amorphous InGaO_x (In/Ga = 1/5), O atom (bonded to 3 Ga; 2.77 Å from the defect) at an O vacancy holding one H (charge +1; as H on metal; the missing O was bonded to 3 Ga; nearest metals Ga at 1.7 Å, Ga at 2.1 Å, Ga at 2.2 Å, Ga at 3.4 Å and Ga at 3.6 Å) | HSE06 on r2SCAN geometries (remark: such values missed their lab check; a learned potential made the glass; the structure isn't a minimum in HSE06) | ¹⁷O QCC (C_Q) 5.34 MHz
amorphous InZnO_x (In/Zn = 1/1), O atom (bonded to 1 In and 2 Zn at 1.92 to 2.06 Å), pristine structure from quench run 7 | r2SCAN (remark: such values missed their lab check; a learned potential made the glass) | ¹⁷O QCC (C_Q) 3.50 MHz | quadrupole asymmetry parameter η 0.67
amorphous mixed oxide of indium, gallium and zinc in the atomic proportions 2:1:2, O atom (bonded to 1 In, 1 Ga and 1 Zn; 2.83 Å from the defect) at an O vacancy holding one H (charge +1; as H on metal; the missing O was bonded to 1 In, 1 Ga and 1 Zn; nearest metals Ga at 1.9 Å, Zn at 2.2 Å, Zn at 2.7 Å, In at 3.0 Å and Ga at 3.7 Å) | LAK on r2SCAN geometries (remark: such values missed their lab check; a learned potential made the glass) | ¹⁷O QCC (C_Q) 5.12 MHz
amorphous mixed oxide of indium, gallium and zinc in the atomic proportions 3:2:1, O atom (bonded to 2 In and 2 Ga; 2.44 Å from the defect) at interstitial H (charge -1; as H on metal; nearest metals Ga at 1.7 Å, Zn at 1.7 Å, Ga at 2.4 Å, In at 2.9 Å and In at 2.9 Å) | HSE06 on r2SCAN geometries (remark: such values missed their lab check; a learned potential made the glass; usually not the lowest form at this charge; the sign means little, as η is near 1) | ¹⁷O QCC (C_Q) 2.02 MHz
amorphous InZnO_x (In/Zn = 1/5), O atom (bonded to 1 In and 3 Zn; 3.16 Å from the defect) at an O vacancy (charge 0; the missing O was bonded to 1 In and 3 Zn; nearest metals Zn at 1.7 Å, Zn at 1.9 Å, Zn at 2.0 Å, In at 2.6 Å and Zn at 3.1 Å) | HSE06 on r2SCAN geometries (remark: such values missed their lab check; a learned potential made the glass; it may ionize in a larger cell) | ¹⁷O QCC (C_Q) 2.43 MHz
amorphous InGaO_x (In/Ga = 3/1), O atom (bonded to 2 In and 1 Ga at 1.85 to 2.11 Å), pristine structure from quench run 8 | HSE06 on r2SCAN geometries (remark: such values missed their lab check; a learned potential made the glass) | ¹⁷O QCC (C_Q) 6.02 MHz
amorphous mixed oxide of indium, gallium and zinc in the atomic proportions 1:1:2, O atom (bonded to 1 In, 1 Ga and 1 Zn; 2.00 Å from the defect) at interstitial H (charge +1; as a hydroxyl; nearest metals Ga at 2.5 Å, In at 2.6 Å, In at 2.7 Å, Ga at 2.9 Å and Zn at 3.0 Å) | LAK on r2SCAN geometries (remark: such values missed their lab check; a learned potential made the glass; the sign means little, as η is near 1) | ¹⁷O QCC (C_Q) 4.30 MHz
amorphous GaZnO_x (Ga/Zn = 5/1), O atom (of a hydroxyl; neighbours Ga at 1.90 Å (which has 4 O), Ga at 1.91 Å (4 O); H at 0.973 Å; 0.97 Å from the defect) at an O vacancy holding two H (charge +2; as one H on metal and a hydroxyl; the missing O was bonded to 2 Ga and 1 Zn; nearest metals Ga at 1.8 Å, Ga at 2.1 Å, Zn at 2.5 Å, Ga at 2.9 Å and Ga at 3.1 Å) | LAK on r2SCAN geometries (remark: such values missed their lab check; a learned potential made the glass) | ¹⁷O QCC (C_Q) 6.90 MHz | quadrupole asymmetry parameter η 0.83
amorphous GaZnO_x (Ga/Zn = 2/1), O atom (of a hydroxyl; neighbours Ga at 1.88 Å (which has 5 O), Zn at 1.90 Å (4 O); H at 0.989 Å; 0.99 Å from the defect) at interstitial H (charge +1; as a hydroxyl; nearest metals Ga at 2.4 Å, Zn at 2.5 Å, Zn at 2.6 Å, Ga at 2.7 Å and Ga at 3.0 Å) | LAK on r2SCAN geometries (remark: such values missed their lab check; a learned potential made the glass; includes a lasting rearrangement of the glass) | ¹⁷O QCC (C_Q) 6.07 MHz | quadrupole asymmetry parameter η 0.50
amorphous mixed oxide of indium, gallium and zinc in the atomic proportions 1:3:6, O atom (bonded to 4 Zn; 3.35 Å from the defect) at an O vacancy holding one H (charge +1; as H on metal; the missing O was bonded to 1 Ga and 2 Zn; nearest metals Zn at 1.8 Å, Ga at 1.8 Å, Ga at 2.8 Å, Zn at 2.9 Å and Zn at 3.4 Å) | HSE06 on r2SCAN geometries (remark: such values missed their lab check; a learned potential made the glass; the sign means little, as η is near 1) | ¹⁷O QCC (C_Q) -3.22 MHz
amorphous mixed oxide of indium, gallium and zinc in the atomic proportions 4:1:1, O atom (bonded to 2 In and 1 Ga; to 2 In and 2 Ga without the defect; 2.51 Å from the defect) at an O vacancy with one H 3.5 Å away (charge -1; as H on metal; the missing O was bonded to 2 In and 1 Ga; the metals nearest to the vacant site are In at 1.7 Å, In at 1.8 Å, In at 2.1 Å, In at 3.0 Å and In at 3.6 Å) | LAK on r2SCAN geometries (remark: such values missed their lab check; a learned potential made the glass; it may ionize in a larger cell; metals trap two of the electrons, and in HSE06 such forms are almost never as stable as charge +1) | ¹⁷O QCC (C_Q) 4.27 MHz
amorphous mixed oxide of indium, gallium and zinc in the atomic proportions 2:3:1, O atom (bonded to 2 In and 2 Ga; 3.38 Å from the defect) at an O vacancy holding one H (charge -1; as H on metal; the missing O was bonded to 1 In, 1 Ga and 2 Zn; nearest metals Zn at 1.8 Å, Zn at 1.9 Å, Ga at 2.1 Å, In at 2.4 Å and In at 3.4 Å) | r2SCAN (remark: such values missed their lab check; a learned potential made the glass; metals trap two of the electrons, and in HSE06 such forms are almost never as stable as charge +1; the sign means little, as η is near 1) | ¹⁷O QCC (C_Q) 2.22 MHz | quadrupole asymmetry parameter η 0.95
amorphous InGaO_x (In/Ga = 1/1), O atom (bonded to 3 Ga; 2.81 Å from the defect) at interstitial H (charge -1; as a hydroxyl; nearest metals In at 2.4 Å, Ga at 2.6 Å, In at 2.8 Å, Ga at 3.1 Å and Ga at 3.3 Å) | HSE06 on r2SCAN geometries (remark: such values missed their lab check; a learned potential made the glass; metals trap two of the electrons, and in HSE06 such forms are almost never as stable as charge +1) | ¹⁷O QCC (C_Q) 3.80 MHz
amorphous InZnO_x (In/Zn = 1/2), O atom (bonded to 4 Zn; 3.68 Å from the defect) at interstitial H (charge -1; as a hydroxyl; nearest metals Zn at 2.2 Å, Zn at 2.4 Å, Zn at 2.5 Å, Zn at 2.5 Å and Zn at 2.6 Å) | LAK on r2SCAN geometries (remark: such values missed their lab check; a learned potential made the glass; it may ionize in a larger cell; metals trap two of the electrons, and in HSE06 such forms are almost never as stable as charge +1; includes a lasting rearrangement of the glass) | ¹⁷O QCC (C_Q) -3.41 MHz
amorphous mixed oxide of indium, gallium and zinc in the atomic proportions 1:4:1, O atom (bonded to 1 In and 2 Ga; 2.94 Å from the defect) at an O vacancy (charge 0; the missing O was bonded to 2 Ga and 1 Zn; nearest metals Ga at 1.6 Å, Zn at 1.7 Å, Ga at 2.2 Å, Ga at 2.6 Å and In at 3.3 Å) | LAK on r2SCAN geometries (remark: such values missed their lab check; a learned potential made the glass) | ¹⁷O QCC (C_Q) 5.64 MHz
amorphous InGaO_x (In/Ga = 1/2), O atom (bonded to 2 In and 1 Ga; 1.96 Å from the defect) at interstitial H (charge -1; as a hydroxyl; nearest metals Ga at 2.5 Å, Ga at 2.6 Å, In at 2.8 Å, In at 3.0 Å and In at 3.1 Å) | LAK on r2SCAN geometries (remark: such values missed their lab check; a learned potential made the glass; metals trap two of the electrons, and in HSE06 such forms are almost never as stable as charge +1; includes a lasting rearrangement of the glass) | ¹⁷O QCC (C_Q) 5.08 MHz